Computed values

When polar orthorhombic (Pca21) Hf₀.₅Zr₀.₅O₂ with N on 3.12% of the anion sites and compensating vacancies on 1.56% of the O sites (εxx = εyy = -2% referred to the polar phase's (111) plane, this phase's own lowest-energy orientation, one SQS realization, Hf₁₆Zr₁₆O₆₁N₂) is calculated with r²SCAN+rVV10, the ECN(Hf) is 6.7, the average bond distance of Hf to its bonded neighbors is 2.120 Å, the ECN(Zr) is 6.7, the average bond distance of Zr to its bonded neighbors is 2.131 Å, the ECN(O) is 3.4 and the average bond distance of O to its bonded neighbors is 2.125 Å.